We ran harmonic transition-state theory on rev-vdW-DF2 on the reaction CH3OH* → CH3O* + H* on Ru(10-15) precovered with 0.6 cymene per nm² (1.69 nm² cell, cymene: p-cymene) (remark: this method missed its lab check on clean surfaces' barriers; the search may have missed a lower arrangement of the layer; any barrier to entering the layer is left out) and found that its log10 of the reactive sticking probability at 300 °C, assuming no blocking by the layer is 0.0.